Simulation summary

formula, functional, remark, electronic energy of reaction [eV], "ΔG_rxn (200 °C, each gas at 1 bar) [eV]", "ΔG_rxn (300 °C, each gas at 1 bar) [eV]", "ΔG_rxn (400 °C, each gas at 1 bar) [eV]"
balanced reaction RuO4(g) + 8 N2H4(g) ⟶ Ru(s) + 4 H2O(g) + 8 N2(g) + 12 H2(g), r²SCAN+rVV10//rev-vdW-DF2, "this method missed its lab check, putting depositions too far uphill", -7.67, -20.05, -21.98, -23.95